{"compound": "lanthanum ditelluride", "space_group": "P21/c", "method": "r2SCAN+rVV10", "exothermicity of the O2 uptake reaction [eV per molecule]": 7.11, "first-step gravimetric O2 capacity [%]": 1.6}
{"compound": "Pb7Hg3S10", "space_group": "C2/m", "system": "species: O2", "method": "r2SCAN+rVV10", "exothermicity of the O2 uptake reaction [eV per molecule]": 4.26, "first-step gravimetric O2 capacity [%]": 18.9}
{"compound": "BaCu2TiS4", "space_group": "P2", "method": "r2SCAN+rVV10", "remark": "the crystal is unstable", "exothermicity of the O2 uptake reaction [eV per molecule]": 5.81}
{"compound": "Tl2HgGeS4", "space_group": "I-42m", "method": "r2SCAN+rVV10", "exothermicity of the O2 uptake reaction [eV per molecule]": 4.21, "first-step gravimetric O2 capacity [%]": 11.8}
{"compound": "KInSn2S6", "space_group": "Cm", "method": "r2SCAN+rVV10", "exothermicity of the O2 uptake reaction [eV per molecule]": 4.43, "first-step gravimetric O2 capacity [%]": 5.5}
{"compound": "mercury thioindate", "space_group": "Fd-3m", "method": "r2SCAN+rVV10", "exothermicity of the O2 uptake reaction [eV per molecule]": 3.98, "first-step gravimetric O2 capacity [%]": 34.4}
{"compound": "Cs5Te3", "space_group": "I4/m", "method": "r2SCAN+rVV10", "exothermicity of the O2 uptake reaction [eV per molecule]": 4.11, "first-step gravimetric O2 capacity [%]": 9.2}
{"compound": "Sb3AsS6", "space_group": "P-1", "method": "r2SCAN+rVV10", "remark": "the crystal is unstable", "exothermicity of the O2 uptake reaction [eV per molecule]": 3.99}
{"compound": "selenium monosulfide", "space_group": "C2", "method": "r2SCAN+rVV10", "remark": "the crystal is unstable", "exothermicity of the O2 uptake reaction [eV per molecule]": 3.25}
{"compound": "Na5In2Te6", "space_group": "Cmc21", "method": "r2SCAN+rVV10", "exothermicity of the O2 uptake reaction [eV per molecule]": 4.81, "first-step gravimetric O2 capacity [%]": 5.8}
{"compound": "CdAs2Te4", "space_group": "R-3m", "method": "r2SCAN", "remark": "the crystal is unstable", "exothermicity of the O2 uptake reaction [eV per molecule]": 4.55}
{"compound": "K2HgCdP2", "space_group": "Ibam", "method": "r2SCAN+rVV10", "remark": "the crystal is unstable", "exothermicity of the O2 uptake reaction [eV per molecule]": 11.72}
{"compound": "Er2NiSb2", "space_group": "R3m", "method": "r2SCAN", "remark": "the crystal is unstable", "exothermicity of the O2 uptake reaction [eV per molecule]": 10.02}
{"compound": "Tl2Hg3S4", "space_group": "C2/c", "method": "r2SCAN", "exothermicity of the O2 uptake reaction [eV per molecule]": 4.13, "first-step gravimetric O2 capacity [%]": 5.6}
{"compound": "PtRuTe4", "space_group": "Pmn21", "method": "r2SCAN", "remark": "the crystal is unstable", "exothermicity of the O2 uptake reaction [eV per molecule]": 3.22}
{"compound": "chalcopyrite copper gallium selenide", "method": "r2SCAN", "exothermicity of the O2 uptake reaction [eV per molecule]": 4.48, "first-step gravimetric O2 capacity [%]": 4.1}